DFT results

| Formula | Symmetry | Theory | Result |
|---|---|---|---|
| Fe2YMg2 | I4/mmm, no. 139 | MS0 | magnetic moment per atom 0.80 μB/atom |
| SnPdMg4 | I422, no. 97 | DFT-r2SCAN | lowest q = 0 optical phonon frequency ν_opt (minus sign if imaginary) 79.27 cm-1 |